Simulation summary

Formula; Symmetry; Functional; Field gradient Vzz (Hf) [×10²¹ V/m²]; Quadrupole coupling size (Hf) [MHz]; Highest NQR line (Hf) [MHz]; Field gradient Vzz (Pt) [×10²¹ V/m²]; Field gradient's asymmetry (Pt)
HfPt2Ag; I4/mmm; r2SCAN meta-GGA; -9.47; 772; 165; 3.88; 0.00